First-principles data

1. aqueous cleavage of the Si-O bond of Si(OH)3-OB(OH)3⁻ (a cluster model of borosilicate glass) by acid hydrolysis with H3O⁺, 3 extra explicit H2O, [etchant] = 1 M, associative pathway: PBE0-D3(BJ)/SMD//B3LYP-D4 (remark: this method missed its lab check) G_rel of the reactant complex (RC) at 25 °C, with the infinitely separated reactants set to zero -24.4 kJ mol⁻¹, G_rel of the 1st TS (forming Si–O bond, 25 °C, zero at separated reactants) 40.8 kJ mol⁻¹, G_rel of the intermediate (adduct, 25 °C, separated reactants as reference) 33.4 kJ mol⁻¹, ΔG(separated reactants → TS2) for Si–O bond cleavage with 2 transfers of H at 25 °C 40.1 kJ mol⁻¹, G(product complex) − G(separated reactants) at 25 °C -12.0 kJ mol⁻¹